Computed values

Crystal; Symmetry; System; Method; Mean distance to the closest neighbouring atom [Å]; Slab thickness between the outermost nuclei [Å]; Shortest interatomic distance d_min [Å]
Rh3CoGa4; No. 123; (110) surface plane, 4.2 Å slab; r²SCAN; 2.541; 2.288; 2.518
KCuTe; No. 194; (11-20) surface plane, 6.6 Å slab; HSE06; 2.771; 4.801; 2.444
Nb8Co; I4/mmm; (100) surface, 14.4 Å film; PBEsol; 2.684; 12.57; 2.492
Mg3AgCu2; No. 123; (110) surface plane, 8.8 Å slab; r²SCAN; 2.649; 7.549; 2.587
BaMg2Sn2; No. 129; (100) surface plane, 7.3 Å slab; r²SCAN; 3.001; 5.434; 2.744
WCoNi2; I4/mmm; (100) surface, 3.5 Å film; PBEsol; 2.362; 1.696; 2.287
Ru2IrCo4; R3m; (11-20) surface, 3.9 Å film; PBEsol; 2.356; 2.508; 2.229
VCoSi; P63mc; (11-20) surface, 3.9 Å film; r²SCAN; 2.307; 2.499; 2.293